DFT (r2SCAN) run on monoclinic hafnium(IV) oxide in P21/c, lutetium at the hafnium position complexed with copper at an interstitial site (Lu_{Hf}–Cu_{i}), ground-state structure at each charge state q (remark: not checked against measurements) finished: relaxation volume (charge +2, Fermi level at the valence band top) = 11.8 Å³, relaxation volume (charge +2, Fermi level at the conduction band bottom) = 13.5 Å³, slope of the formation energy with tensile biaxial strain in the (001) plane (charge +2, Fermi level at the valence band top) = -225 meV/%, slope of the formation energy with tensile strain under uniaxial stress along [100] (charge +2, Fermi level at the valence band top) = -96 meV/%
DFT (r2SCAN) run on α-aluminum(III) oxide in R-3c, carbon at the oxygen position complexed with zirconium at the aluminum position (C_{O}–Zr_{Al}), ground-state structure at each charge state q (remark: not checked against measurements) finished: relaxation volume (charge -1, Fermi level at the valence band top) = 17.7 Å³, relaxation volume (charge -1, Fermi level at the conduction band bottom) = 9.7 Å³, slope of the formation energy with tensile biaxial strain in the (001) plane (charge -1, Fermi level at the valence band top) = -580 meV/%, slope of the formation energy with tensile strain under uniaxial stress along [100] (charge -1, Fermi level at the valence band top, minimum over orientations) = -214 meV/%, slope of the formation energy with tensile strain under uniaxial stress along [100] (charge -1, Fermi level at the valence band top, maximum over orientations) = -195 meV/%
hybrid DFT (HSE06) run on ordered Hf0.5Zr0.5O2 in Pc, gallium at the hafnium position complexed with tantalum at the hafnium position (Ga_{Hf}–Ta_{Hf}), ordered alloy, ground-state structure in each charge state (remark: not checked against measurements) finished: relaxation volume (charge -1, Fermi level at the valence band top) = -1.7 Å³, relaxation volume (charge -1, Fermi level at the conduction band bottom) = -3.4 Å³
hybrid DFT (HSE06) run on rhombohedral LaAlO3 in R-3c, Co on Al's site, in its lowest form at each charge (remark: rough, as the host's stress is far from linear; not checked against measurements) finished: relaxation volume (charge 0) = -0.2 Å³, slope of the formation energy with tensile biaxial strain in the (001) plane (charge 0) = -3 meV/%, slope of the formation energy with tensile strain under uniaxial stress along [100] (charge 0) = -1 meV/%